Calculated properties

HISS run on Si at the Ga site near the GaN(0001) interface with Al2O3 on top, 0.9 Å into the GaN from interface 1, the Ga face, (0001), of GaN against Al2O3 (remark: one site in one model; shallow levels aren't counted) finished: stable charge state across the GaN band gap = 1 e